First-principles data

substrate-free Hf₀.₅Zr₀.₅O₂ film 8 cation layers thick, cut parallel to the (110) plane of the monoclinic P21/c crystal, Hf and Zr ordered on alternate planes, 3 peroxide-forming O added to each side of the 38 Å² slab cell
functional: r2SCAN+rVV10
remark: not checked against measurements
average bond distance in metal layer 1 counting from the face with the higher vacuum energy: 2.114 Å
average bond distance in metal layer 2 counting from the face with the higher vacuum energy: 2.148 Å
average bond distance in metal layer 3 counting from the face with the higher vacuum energy: 2.132 Å
average bond distance in metal layer 4 counting from the face with the higher vacuum energy: 2.132 Å
average bond distance in metal layer 5 counting from the face with the higher vacuum energy: 2.134 Å
average bond distance in metal layer 6 counting from the face with the higher vacuum energy: 2.133 Å

a free-standing (101) film of 8 cation layers cut from monoclinic (P21/c) ZrO2, with 3 H2O taken up on each face per 42 Å² cell
functional: r2SCAN+rVV10
remark: not checked against measurements
layer-averaged bond length for cation layer 1 (layer 1 outermost, both faces averaged): 2.111 Å
layer-averaged bond length for cation layer 2 (layer 1 outermost, both faces averaged): 2.146 Å
layer-averaged bond length for cation layer 3 (layer 1 outermost, both faces averaged): 2.141 Å
layer-averaged bond length for cation layer 4 (layer 1 outermost, both faces averaged): 2.141 Å

slab model of the orthorhombic Pbcn HfO₂ (011) surface (free-standing, 8 cation layers), planes indexed using lattice constants 4.9, 5.7, 5.2 Å, after adsorption of 3 H₂O on each face of the 38 Å² cell
functional: r2SCAN+rVV10
remark: not checked against measurements
layer-averaged bond length for cation layer 1 (layer 1 outermost, both faces averaged): 2.075 Å
layer-averaged bond length for cation layer 2 (layer 1 outermost, both faces averaged): 2.080 Å
layer-averaged bond length for cation layer 3 (layer 1 outermost, both faces averaged): 2.082 Å
layer-averaged bond length for cation layer 4 (layer 1 outermost, both faces averaged): 2.081 Å